First-principles data

HSE06 gives CrWO₄ in C2/m a calculated band gap of 1.81 eV.

r2SCAN linear response, Monte Carlo gives BaYCuFeO5 in I4/mmm a Néel temperature by linear response of 428 K. Experiment gives BaYCuFeO5 (double perovskite) a Néel temperature of 450 K (oxygen content 5+delta).

PBEsol+DMFT at 600 K with a fixed double counting predicts that V9Mn12InGa2 in I4/mmm (double counting: fixed, bands: pbesol, kelvin: 600) has a magnetic ions' share of the states at the poorer edge of the gap by DMFT, taken as 0 if there is no gap or a wide band sets it of 0.00 %.

r2SCAN predicts that Y₃CuO₅ in P6₃/mmc has a volume of 14.6 Å³ per atom.

r2SCAN predicts that LaBiO4 in C2/c has an energy of formation of -2.16 eV per atom.

PBEsol predicts that a (011)-oriented surface of orthorhombic platinum monogermanide has a surface energy of 1.09 J/m².

r2SCAN+rVV10 predicts that Y2Co2Se5 in P-4m2 has an energy of formation of -1.32 eV per atom.

r2SCAN+rVV10 predicts that Cr₂SiOSe₄ in P2₁ has a volume of 22.3 Å³ per atom.

r2SCAN gives Mn₄Fe in I4/m a bulk modulus of 99 GPa.

r2SCAN+rVV10 gives Cu₂Hg₂SiSe₅ in P3̄m1 a net moment of 0.00 μB per atom.

PET-MAD, harmonic, on a structure that the potential relaxed and DFT didn't predicts that W3Ru3Cd in Cm has a lowest optical phonon at Γ (negative if imaginary) by a learned potential of 3 cm⁻¹, a highest phonon at Γ without the LO shift by a learned potential of 234 cm⁻¹, a lowest phonon among the waves that double the cell (negative if imaginary) by a learned potential of -27 cm⁻¹, a most imaginary phonon (negative, or 0 if there is none) by a learned potential of -27 cm⁻¹ and a top of the phonon spectrum by a learned potential of 253 cm⁻¹.

r2SCAN+U+rVV10 gives SnVF₄ in C2/m an energy of formation of -2.61 eV per atom.

r2SCAN gives silver metaniobate in C2/m a density of 5.53 g/cm³ and a cohesive energy of 5.64 eV/atom. In experiments on AgNbO3 (perovskite type), the density is 6.782 g/cm³ (X-ray cell volume).

r2SCAN gives Hf₃WN₆ in Pcca an energy of formation of -1.46 eV per atom.

r2SCAN gives CrPdAl₃ in P3m1 a volume of 16.5 Å³ per atom.

r2SCAN gives ThNi2Ir3 in P6/mmm an energy of formation of -0.57 eV per atom.

r2SCAN predicts that La₇B in P2/m has an energy of formation of -0.10 eV per atom.

r2SCAN+rVV10 predicts that La3GaP4 in R-3m has a density of 5.16 g/cm³, an energy above competing phases of 237 meV/atom, a cohesive energy of 4.99 eV/atom and a states at Fermi level of 0.02 per eV per atom.

G0W0@r2SCAN (with r2SCAN's spin-orbit coupling added) predicts that BaTeSe₂ in P4̄2₁m has a calculated least direct gap by G0W0 with spin-orbit coupling of 2.06 eV and a calculated excess of the least direct gap over the band gap by G0W0 with spin-orbit coupling of 0.00 eV.

r2SCAN+rVV10 predicts that Fe₃PtB₂ in Amm2 has a density of 10.62 g/cm³, an energy above competing phases of 79 meV/atom, a cohesive energy of 5.80 eV/atom and a states at Fermi level of 0.57 per eV per atom.

r2SCAN gives pyrochlore cadmium osmate a net moment of 0.00 μB per atom.

r2SCAN gives YScMnNiIr in P2/c a volume of 18.3 Å³ per atom.

r2SCAN+rVV10 gives CuAl in P3̄m1 (no spin) an energy of formation of -0.18 eV per atom. Experiment gives CuAl (C2/m) a formation enthalpy of -9.5 kcal/mol (298 K).

r2SCAN+rVV10 gives BaCu₂Te₂ in I4/mmm a volume of 25.5 Å³ per atom.

r2SCAN predicts that SrMn₄Al₂Ge₄ in I4/mmm has a density of 5.47 g/cm³, an energy above competing phases of 49 meV/atom, a cohesive energy of 3.71 eV/atom and a states at Fermi level of 0.30 per eV per atom.

r2SCAN predicts that SrCoPd in P2₁/m (remark: the magnetic order is undecided) has a largest atomic moment of 2.04 μB, a magnetisation of 0.33 T, a size of the spin polarisation at Fermi level of 48 % and a lead of parallel spins over the best other order of 0.0 meV per magnetic atom.

PBEsol gives Fe3ZnAl4 in Im-3m an energy of formation of -0.25 eV per atom.

r2SCAN predicts that V3Fe4Ga in Im-3m has a volume of 12.7 Å³ per atom.

r2SCAN+U predicts that MnFeF₅ in Pmma has an energy of formation of -2.74 eV per atom.

r2SCAN gives Li₃ScNi₂ in Fd3̄m an energy of formation of -0.01 eV per atom.

r2SCAN+rVV10 gives SrSnP₂ in P2₁2₁2₁ a calculated band gap of 1.90 eV.

r2SCAN+rVV10 predicts that ZrVSbO7 in Cc has a density of 4.64 g/cm³, an energy above competing phases of 35 meV/atom and a cohesive energy of 5.88 eV/atom.